rhombohedral Nb<sub>3</sub>Mo<sub>3</sub>PbGe (space group R3) by r2SCAN => theoretical density 10.33 g/cc, mean distance to the closest neighbouring atom 2.591 Å, cell parameter a 7.268 Å, c 8.923 Å, Pb-site bond length averaged over the 12 nearest neighbours 2.892 Å
orthorhombic AgCu<sub>2</sub>MnSe<sub>4</sub> (space group Ama2) by r2SCAN => theoretical density 5.639 g/cc, mean distance to the closest neighbouring atom 2.407 Å, cell parameter a 7.932 Å, length of lattice vector b 8.012 Å, c 11.23 Å
orthorhombic NiGeO<sub>3</sub> (space group Cmcm) by r2SCAN => theoretical density 6.327 g/cc, mean distance to the closest neighbouring atom 1.915 Å, cell parameter a 2.826 Å, length of lattice vector b 9.471 Å, c 7.034 Å, Ni-site bond length averaged over the 8 nearest neighbours 2.282 Å
Cr5Co (space group Cmmm) by PBEsol (remark: doubtful) => theoretical density 7.942 g/cc, mean distance to the closest neighbouring atom 2.421 Å, cell parameter a 3.958 Å, length of lattice vector b 11.87 Å, c 2.838 Å, Cr-site bond length averaged over the 12 nearest neighbours 2.556 Å